First-principles data

[DFT-PBEsol] Ga4C3 (R-3m), +0.8% (0001) biaxial strain (remark: without LO-TO splitting): top zone-centre optical mode = 675 cm-1
[DFT-PBEsol] Fe4HfSi3 (P4/mmm) (remark: without LO-TO splitting): top zone-centre optical mode = 436 cm-1
[DFT-PBEsol] Ag5Sn (C2), -3% biaxial strain in the (100) plane, other dimensions held (remark: without LO-TO splitting): top zone-centre optical mode = 196 cm-1
[DFT-r2SCAN] Pb2MgSnTe4 (P4mm), using the Pb2CdSnTe4 cell parameters (remark: without LO-TO splitting): top zone-centre optical mode = 192 cm-1
[DFT-r2SCAN] CdHg2Zn3S6 (P3m1) (remark: without LO-TO splitting): top zone-centre optical mode = 340 cm-1
[DFT-r2SCAN] Ca3SiO (Imma) (remark: without LO-TO splitting): top zone-centre optical mode = 394 cm-1
[DFT-HSE06] Sc6AlN7 (Immm) (remark: without LO-TO splitting): top zone-centre optical mode = 733 cm-1
[DFT-PBEsol] CsRbV2N4 (F-43m), uniaxial [110] strain of +2%, laterally clamped (remark: without LO-TO splitting): top zone-centre optical mode = 1024 cm-1